{"compound": "orthorhombic Fe₅NiB₆", "space_group": "#38", "system": "v(Fe)⁰ (site 2 of 3), 36-atom cell", "method": "GGA-PBEsol", "density of states within about 0.4 eV of the Fermi level [states/eV per atom]": 0.691, "spin polarisation near the Fermi level [%]": -37.49, "net spin moment of the cell [μB]": 10.68, "largest spin moment on one atom [μB]": 1.070}
{"compound": "BaMg2AgIn", "space_group": "Fmm2", "method": "SOGGA", "density of states within about 0.4 eV of the Fermi level [states/eV per atom]": 0.718}
{"compound": "orthorhombic Mg₅Rh₆Cu", "space_group": "#71", "method": "HSE12", "density of states within about 0.4 eV of the Fermi level [states/eV per atom]": 0.408}
{"compound": "monoclinic HfTi₄NbN₆", "space_group": "#6", "system": "Pb(Ti) (site 4 of 4), 1 in 8", "method": "HSE", "density of states within about 0.4 eV of the Fermi level [states/eV per atom]": 0.249}
{"compound": "ZrTi3Ge2", "space_group": "I4mm", "method": "vdW-DF3-opt1", "density of states within about 0.4 eV of the Fermi level [states/eV per atom]": 0.984}
{"compound": "MnFe3Co4Ni8", "space_group": "Pmm2", "system": "Al substituting for Ni (site 6 of 8), 12.5% Al", "method": "TM", "remark": "doubtful", "density of states within about 0.4 eV of the Fermi level [states/eV per atom]": 0.886, "spin polarisation near the Fermi level [%]": -45.45, "net spin moment of the cell [μB]": 12.83, "largest spin moment on one atom [μB]": 3.274}
{"compound": "tetragonal TaIrRhZn", "space_group": "#119", "system": "Ta(Zn)⁰, 32-atom cell", "method": "r²SCAN", "density of states within about 0.4 eV of the Fermi level [states/eV per atom]": 0.367}
{"compound": "tetragonal Pd₂AuZn₃", "space_group": "#123", "method": "AM05", "density of states within about 0.4 eV of the Fermi level [states/eV per atom]": 0.303}
{"compound": "Pd2Te2SeS", "system": "sheet", "method": "r2SCAN+D3(BJ)", "density of states within about 0.4 eV of the Fermi level [states/eV per atom]": 0.408}
{"compound": "triclinic Ca₄Mg₆Zn₃In", "space_group": "#1", "method": "GGA-PBEsol", "density of states within about 0.4 eV of the Fermi level [states/eV per atom]": 0.558, "energy of mixing from Ca2Mg3Zn2 and Ca2Mg3In2 in the C2/m structure [meV/atom]": 4.263}
{"compound": "orthorhombic CoNi₃Si₈", "space_group": "#65", "method": "r²SCAN", "density of states within about 0.4 eV of the Fermi level [states/eV per atom]": 0.175}
{"compound": "orthorhombic BaZn₂Al₅", "space_group": "#71", "method": "SOGGA11", "density of states within about 0.4 eV of the Fermi level [states/eV per atom]": 0.292}
{"compound": "tetragonal Hf₁₂TiAl₃", "space_group": "#123", "system": "In(Al) (site 1 of 2), 1 in 6", "method": "GGA-PBEsol", "density of states within about 0.4 eV of the Fermi level [states/eV per atom]": 0.987}
{"compound": "hexagonal Sc₃Zr₃MnSb₂", "space_group": "#189", "system": "Re(Mn), 25% Re", "method": "optB88-vdW", "density of states within about 0.4 eV of the Fermi level [states/eV per atom]": 1.101, "spin polarisation near the Fermi level [%]": 9.91, "net spin moment of the cell [μB]": 5.992, "largest spin moment on one atom [μB]": 1.703}
{"compound": "Sr4SiGe3", "space_group": "Pmm2", "system": "Al substituting for Ge (site 1 of 3), 1 in 12", "method": "HSEsol", "density of states within about 0.4 eV of the Fermi level [states/eV per atom]": 0.252}
{"compound": "triclinic PtAu₅Sn₆Sb₆", "space_group": "#1", "system": "far pair", "method": "r2SCAN+rVV10", "remark": "doubtful", "density of states within about 0.4 eV of the Fermi level [states/eV per atom]": 0.459}
{"compound": "cubic Nb₆IrNi", "space_group": "#200", "method": "OFR2", "density of states within about 0.4 eV of the Fermi level [states/eV per atom]": 0.881}
{"compound": "orthorhombic Hf₂TiNi₄Ge₄", "space_group": "#71", "system": "v(Ge)⁰ (9-fold site), 33-atom cell", "method": "GGA-PBEsol", "density of states within about 0.4 eV of the Fermi level [states/eV per atom]": 0.467}
{"compound": "hexagonal TaVGe", "space_group": "#189", "method": "r²SCAN", "density of states within about 0.4 eV of the Fermi level [states/eV per atom]": 0.361, "spin polarisation near the Fermi level [%]": -18.10, "shear modulus (Hill average) [GPa]": 107.0, "Young's modulus (Hill average) [GPa]": 270.8, "elastic constant C11 [GPa]": 326.9, "elastic constant C12 [GPa]": 124.9}
{"compound": "tetragonal MgTi₂Pd₉", "space_group": "#123", "system": "v(Pd)⁰ (site 1 of 4), 48-atom cell", "method": "GGA-PBEsol", "density of states within about 0.4 eV of the Fermi level [states/eV per atom]": 0.585}
{"compound": "rhombohedral Nb₃AuN", "space_group": "#166", "system": "Al(Au), 1 in 7", "method": "r²SCAN", "density of states within about 0.4 eV of the Fermi level [states/eV per atom]": 0.735}
{"compound": "tetragonal MgHfBi", "space_group": "#139", "system": "Cd(Mg), 25% Cd", "method": "r²SCAN", "density of states within about 0.4 eV of the Fermi level [states/eV per atom]": 0.411}
{"compound": "Mg2Ru2P", "space_group": "C2/m", "method": "DFT-LDA", "density of states within about 0.4 eV of the Fermi level [states/eV per atom]": 0.361}
{"compound": "In4S3Se2Te", "space_group": "Cm", "method": "r2SCAN+D3(BJ)", "density of states within about 0.4 eV of the Fermi level [states/eV per atom]": 0.057}
{"compound": "hexagonal Au₂Bi₃", "space_group": "#194", "method": "DFT-LDA", "density of states within about 0.4 eV of the Fermi level [states/eV per atom]": 0.389}
{"compound": "tetragonal NbW₄Mo₅", "space_group": "#123", "method": "vdW-DF2", "density of states within about 0.4 eV of the Fermi level [states/eV per atom]": 0.543}
{"compound": "tetragonal CaIrPtSi₂", "space_group": "#129", "method": "GGA-PBEsol", "density of states within about 0.4 eV of the Fermi level [states/eV per atom]": 0.367}
{"compound": "monoclinic TiPt₇", "space_group": "#12", "system": "Mg(Ti), 1 in 4", "method": "SOGGA11", "density of states within about 0.4 eV of the Fermi level [states/eV per atom]": 0.824}
{"compound": "Sc5Si3", "space_group": "P63/mcm", "method": "MS-B86bl", "density of states within about 0.4 eV of the Fermi level [states/eV per atom]": 0.609}
{"compound": "monoclinic Cu₄In₃Sn₃Bi₂", "space_group": "#8", "method": "HSEsol", "density of states within about 0.4 eV of the Fermi level [states/eV per atom]": 0.323}
{"compound": "delta-Sb₂Te", "system": "Sc(Sb) (site 1 of 3), 1 in 24", "method": "rVV10", "remark": "doubtful", "density of states within about 0.4 eV of the Fermi level [states/eV per atom]": 0.282}
{"compound": "orthorhombic MoIr", "space_group": "#51", "method": "LAK", "density of states within about 0.4 eV of the Fermi level [states/eV per atom]": 0.596}